DFT results

crystal & space group & system & method & remark & result & lab value \\
\hline
UB2C & Pmma & - & rVV10+SOC & doubtful: it includes the strain energy of another functional's geometry & formation enthalpy -0.47 eV per atom & - \\
Zn3AsCl3 & Pm & - & GW (G0W0 from HSE06) & - & calculated largest energy gap near the Fermi level 2.897 eV; calculated HOMO-LUMO gap 2.897 eV & - \\
wolframite-type nickel(II) molybdate & - & lutetium dopant on a molybdenum site (LuMo), 1 in 8 & optPBE-vdW & not the ground state; doubtful: it includes the strain energy of another functional's geometry & substitution energy -0.31 eV & - \\
In4SiCS2 & I-42m & - & MS1 & - & directional harmonic mean hole mass ⟨1/m_h*⟩⁻¹ 0.775 mₑ; mixing energy relative to In2CS and In2SiS in the P-4m2 structure -1.208 meV atom⁻¹ & - \\
dicalcium manganate (Ca2MnO4) & Cmce & - & DFT-r2SCAN & not the ground state & unit-cell edge length a 12.10 Å; b-axis lattice constant 5.179 Å; unit-cell parameter c 5.180 Å & - \\
FeCoNi2 & P-3m1 & (11-20) surface, 6.2 Å film & EV93 & - & E_vac − E_F 3.75 eV & - \\
Ca2PtAl3 & P63/mmc & neutral interstitial boron (B_i), 36-atom cell, from the pure elements & DFT (LDA) & doubtful: it includes the strain energy of another functional's geometry & defect formation energy 1.62 eV & - \\
WMoO6 & Pm & nanosheet, 2 layers & LAK & doubtful & conduction band minimum below the vacuum level 8.17 eV & - \\
Sr2RuPt3Ge4 & P-4m2 & Au substituting for Pt (4-fold site), 1 in 9 & r2SCAN+rVV10 & - & average DOS within approximately ±0.4 eV of the Fermi level 0.407 states/eV per atom & - \\
CuPtF6 & R-3 & (10-10) slab, 5.8 Å film & r2SCAN+rVV10 & - & largest on-site spin moment 0.885 Bohr magnetons & - \\
Fe2Al & - & (0001) film, about 10 Å thick ({111} on the underlying cubic axes), with Cr for the outermost Fe & DFT-PBEsol & - & calculated band gap E_g 0.00 eV & - \\
SrCoRuGe2 & I-4m2 & Pt substituting for Co, 1 in 5 & DFT-r2SCAN & - & substitution energy -1.59 eV & - \\
TiMoSi & P-62m & (10-10) slab, 11.9 Å film & DFT-r2SCAN & - & mean nearest-neighbor separation 2.515 Å; film thickness measured between the outermost atomic centers 10.24 Å; minimum atomic pair distance r_min 2.424 Å & - \\
C38-type manganese aluminum germanide & - & lithium dopant on a germanium site (LiGe), 1 in 8 & DFT-r2SCAN & - & substitution energy 1.16 eV & - \\
Sc2Rh4Ag2B & I4/mmm & - & MACE-MPA-0 (machine-learned potential) & - & K_0 146 GPa & - \\
TiNbC & R3m & - & SevenNet-l3i5 (machine-learned potential) & - & K_0 133 GPa & - \\
MnP-type iridium monosilicide & - & - & r2SCAN+D3(BJ) & doubtful: it includes the strain energy of another functional's geometry & formation enthalpy -0.75 eV per atom & formation enthalpy = -128 kJ/mol (298 K) \\
ZrTi2Sn2Se10 & - & Ga substituting for Sn in a sheet, 1 in 6 & DFT-r2SCAN & - & unit-cell edge length a 3.694 Å; b-axis lattice constant 32.47 Å; vertical distance between the top and bottom atoms 3.428 Å; average of the 6 shortest interatomic distances from the doping site 2.661 Å; areal strain based on area per atom -1.036 % & - \\
Nb3MoCN2 & Immm & (010) slab, 10.9 Å film & DFT-r2SCAN & - & average DOS within approximately ±0.2 eV of the Fermi level 0.417 states/eV per atom & - \\
FrSnBr3 & Pm-3m & neutral interstitial francium (Fr_i), 35-atom cell & DFT-r2SCAN & - & maximum host-atom displacement Δr_max 1.059 Å & - \\
SrAl2Ge2 & Fmmm & - & DFT-PBEsol & - & K_0 52 GPa & - \\
W2MoCo3 & Pmm2 & (110) slab, 4.3 Å film & DFT-HSE06 & doubtful: it includes the strain energy of another functional's geometry & surface energy per unit area 2.56 J/m2 & - \\
Rb2CoI4 & P21/m & neutral iodine vacancy (VI) (site 1 of 3), 28-atom cell & PBEsol+SOC & - & total magnetization of the cell 10.9 Bohr magnetons; largest on-site spin moment 2.232 Bohr magnetons; maximum on-site orbital magnetic moment (absolute value) 0.262 Bohr magnetons & - \\
Hf2SSe3 & P21/m & - & DFT (LDA) & doubtful & electron effective mass m* 0.47 mₑ & - \\
Ba3LaTi4O12 & P4/mmm & neutral oxygen vacancy (VO) (site 1 of 3), 40-atom cell & DFT-PBEsol & - & average DOS within approximately ±0.4 eV of the Fermi level 0.289 states/eV per atom & - \\
PbSn5Se5S & Cm & - & PET-MAD-S 1.6 (machine-learned potential) & - & K_0 30 GPa & - \\
BNbO4 & F-43m & (110) slab, 8.1 Å film & DFT-HSE06 & - & calculated smallest valence-to-conduction band gap at the same k-point 1.762 eV & - \\
NbIn & I4/mmm & gallium dopant on an indium site (GaIn), 1 in 12 & DFT-r2SCAN & - & substitution energy -0.11 eV & - \\
Zr4RhGa & I422 & - & PET-OMat-S (machine-learned potential) & - & formation enthalpy -0.49 eV per atom & - \\
La2SnI2 & P-3m1 & nanosheet, 1 layer & DFT (LDA) & - & ionization potential 4.75 eV & - \\
PdNi5 & P-3m1 & - & DFT-r2SCAN & - & average volume per atom 11.4 A^3/atom & - \\
Y3Au2Ag3 & P31m & neutral interstitial carbon (C_i), 24-atom cell, from the pure elements & DFT-HSE06 & doubtful: it includes the strain energy of another functional's geometry & defect formation energy 2.01 eV & - \\